First-principles data

Task: estimate the r2SCAN meta-GGA result for Ga2Co5Mn [I4/mmm, tetragonal].
Answer: electrons per atom (filled shells, Ga 4p) 2.6 and band centre from the Fermi level (filled shells, Ga 4p) -4.36 eV

Q: What does r2SCAN meta-GGA give for Zr8O3N2 [C2/m, monoclinic]?
A: The electrons per atom (filled shells, Zr 4d) is 2.7, the band centre from the Fermi level (filled shells, Zr 4d) is -2.35 eV, the electrons per atom (filled shells, O 2p) is 4.9, the band centre from the Fermi level (filled shells, O 2p) is -6.82 eV, the electrons per atom (filled shells, N 2p) is 4.0 and the band centre from the Fermi level (filled shells, N 2p) is -4.97 eV.

Task: estimate the r2SCAN meta-GGA result for FeNi2PdPt [P21/m].
Answer: electrons per atom (filled shells, Pt 5d) 9.1 and band centre from the Fermi level (filled shells, Pt 5d) -3.58 eV

Q: What does r2SCAN+rVV10 give for Ba2Pd2Ga [R-3m]?
A: The electrons per atom (filled shells, Ba 5p) is 6.0, the band centre from the Fermi level (filled shells, Ba 5p) is -14.30 eV, the electrons per atom (filled shells, Pd 4d) is 9.4, the band centre from the Fermi level (filled shells, Pd 4d) is -3.23 eV, the electrons per atom (filled shells, Ga 4s) is 1.4 and the band centre from the Fermi level (filled shells, Ga 4s) is -6.55 eV.

Task: estimate the r2SCAN+rVV10 result for C12H14N2O6S [C2/c].
Answer: electrons per atom (filled shells, N 2p) 3.4, band centre from the valence band top (filled shells, N 2p) -5.91 eV, electrons per atom (filled shells, S 3p) 1.5 and band centre from the valence band top (filled shells, S 3p) -8.07 eV

Task: estimate the r2SCAN+rVV10 result for C14H16N4O3 [P-1, triclinic].
Answer: electrons per atom (filled shells, N 2p) 3.3 and band centre from the valence band top (filled shells, N 2p) -4.31 eV

Task: estimate the r2SCAN meta-GGA result for Ba2PaN3 [C2/m].
Answer: electrons per atom (filled shells, N 2p) 4.2 and band centre from the valence band top (filled shells, N 2p) -1.48 eV

Task: estimate the r2SCAN meta-GGA result for Sr2GaSbO6 [Fm-3m].
Answer: electrons per atom (filled shells, Ga 4s) 0.4, band centre from the valence band top (filled shells, Ga 4s) -6.77 eV, electrons per atom (filled shells, Ga 4p) 0.8, band centre from the valence band top (filled shells, Ga 4p) -4.25 eV, electrons per atom (filled shells, Sb 5s) 0.6 and band centre from the valence band top (filled shells, Sb 5s) -8.22 eV

Task: estimate the r2SCAN+rVV10 result for TcCs2OBr5 [I4mm, tetragonal].
Answer: electrons per atom (filled shells, Br 4p) 5.5 and band centre from the valence band top (filled shells, Br 4p) -2.12 eV

Q: What does r2SCAN+U give for brownmillerite Co2Sr2O5 [Ima2, orthorhombic]?
A: The electrons per atom (filled shells, Co 3d) is 7.0, the band centre from the Fermi level (filled shells, Co 3d) is -3.93 eV, the electrons per atom (filled shells, O 2p) is 5.2 and the band centre from the Fermi level (filled shells, O 2p) is -2.54 eV.

Q: What does r2SCAN meta-GGA give for Ni3Pt [I4/mmm]?
A: The electrons per atom (filled shells, Ni 3d) is 8.8, the band centre from the Fermi level (filled shells, Ni 3d) is -2.22 eV, the electrons per atom (filled shells, Pt 5d) is 9.0 and the band centre from the Fermi level (filled shells, Pt 5d) is -4.04 eV.

Q: What does r2SCAN meta-GGA give for NbTbBa2O6 [I4/m, tetragonal]?
A: The electrons per atom (filled shells, Ba 5p) is 5.9, the band centre from the valence band top (filled shells, Ba 5p) is -10.61 eV, the electrons per atom (filled shells, Tb 5d) is 1.4, the band centre from the valence band top (filled shells, Tb 5d) is -2.28 eV, the electrons per atom (filled shells, Nb 4d) is 2.6 and the band centre from the valence band top (filled shells, Nb 4d) is -3.09 eV.

Q: What does r2SCAN meta-GGA give for Ga16Pd7Hf6 [Fm-3m, cubic]?
A: The electrons per atom (filled shells, Ga 4p) is 2.2 and the band centre from the Fermi level (filled shells, Ga 4p) is -4.19 eV.

Task: estimate the r2SCAN meta-GGA result for AgIr2Y3 [P4/mmm, tetragonal].
Answer: electrons per atom (filled shells, Y 4d) 2.1, band centre from the Fermi level (filled shells, Y 4d) -2.66 eV, electrons per atom (filled shells, Ir 5d) 8.1, band centre from the Fermi level (filled shells, Ir 5d) -2.66 eV, electrons per atom (filled shells, Ag 4d) 9.8 and band centre from the Fermi level (filled shells, Ag 4d) -5.27 eV

Q: What does r2SCAN meta-GGA give for BaNb2O11P2 [R-3c, rhombohedral]?
A: The electrons per atom (filled shells, Ba 5p) is 6.0, the band centre from the valence band top (filled shells, Ba 5p) is -10.15 eV, the electrons per atom (filled shells, Nb 4d) is 2.5, the band centre from the valence band top (filled shells, Nb 4d) is -4.03 eV, the electrons per atom (filled shells, P 3p) is 1.0 and the band centre from the valence band top (filled shells, P 3p) is -4.88 eV.

Task: estimate the r2SCAN meta-GGA result for Sc3YAs4 [Cmmm, orthorhombic].
Answer: electrons per atom (filled shells, Y 4d) 2.0, electrons per atom (filled shells, Sc 3d) 1.7, electrons per atom (filled shells, As 4s) 1.6, band centre from the Fermi level (filled shells, As 4s) -10.60 eV, electrons per atom (filled shells, As 4p) 4.1 and band centre from the Fermi level (filled shells, As 4p) -2.53 eV

Q: What does r2SCAN meta-GGA give for Al3AuRh2Zr3 [P-62m, hexagonal]?
A: The electrons per atom (filled shells, Zr 4d) is 3.0, the band centre from the Fermi level (filled shells, Zr 4d) is -2.51 eV, the electrons per atom (filled shells, Rh 4d) is 8.3, the band centre from the Fermi level (filled shells, Rh 4d) is -3.04 eV, the electrons per atom (filled shells, Au 5d) is 9.5 and the band centre from the Fermi level (filled shells, Au 5d) is -6.29 eV.

Q: What does r2SCAN meta-GGA give for Remeika phase Co4Y3Ge13?
A: The electrons per atom (filled shells, Ge 4p) is 2.6 and the band centre from the Fermi level (filled shells, Ge 4p) is -3.71 eV.

Task: estimate the r2SCAN+rVV10 result for AlCu2GeTe4 [I-42m, tetragonal].
Answer: electrons per atom (filled shells, Te 5s) 1.7, band centre from the Fermi level (filled shells, Te 5s) -12.07 eV, electrons per atom (filled shells, Te 5p) 4.4 and band centre from the Fermi level (filled shells, Te 5p) -3.61 eV

Q: What does r2SCAN meta-GGA give for PtZrH [P4/nmm, tetragonal]?
A: The electrons per atom (filled shells, Zr 4d) is 3.0, the band centre from the Fermi level (filled shells, Zr 4d) is -3.32 eV, the electrons per atom (filled shells, Pt 5d) is 8.9, the band centre from the Fermi level (filled shells, Pt 5d) is -3.43 eV, the electrons per atom (filled shells, H 1s) is 1.2 and the band centre from the Fermi level (filled shells, H 1s) is -5.97 eV.

Task: estimate the r2SCAN meta-GGA result for Pt4Ca2GeSb3 [P-4m2, tetragonal].
Answer: electrons per atom (filled shells, Sb 5s) 1.6, band centre from the Fermi level (filled shells, Sb 5s) -10.27 eV, electrons per atom (filled shells, Sb 5p) 3.6 and band centre from the Fermi level (filled shells, Sb 5p) -4.13 eV

Q: What does r2SCAN+rVV10 give for Tl2GeBr4 [C2/m, monoclinic]?
A: The electrons per atom (filled shells, Tl 6s) is 1.9, the band centre from the valence band top (filled shells, Tl 6s) is -4.12 eV, the electrons per atom (filled shells, Tl 6p) is 0.8, the electrons per atom (filled shells, Ge 4s) is 2.0, the band centre from the valence band top (filled shells, Ge 4s) is -6.32 eV and the electrons per atom (filled shells, Ge 4p) is 1.6.

Task: estimate the r2SCAN+rVV10 result for elpasolite LaNaCs2Cl6 [Fm-3m, cubic].
Answer: electrons per atom (filled shells, Cs 5p) 6.0, band centre from the valence band top (filled shells, Cs 5p) -5.94 eV, electrons per atom (filled shells, La 5d) 1.6, electrons per atom (filled shells, La 4f) 0.2, band centre from the valence band top (filled shells, La 4f) -0.54 eV and electrons per atom (filled shells, Cl 3p) 5.6

Q: What does r2SCAN+rVV10 give for RbKAgI3 [P21/m]?
A: The electrons per atom (filled shells, Rb 4p) is 6.0, the band centre from the valence band top (filled shells, Rb 4p) is -9.86 eV, the electrons per atom (filled shells, K 3p) is 6.0, the band centre from the valence band top (filled shells, K 3p) is -12.48 eV, the electrons per atom (filled shells, Ag 4d) is 9.9 and the band centre from the valence band top (filled shells, Ag 4d) is -2.81 eV.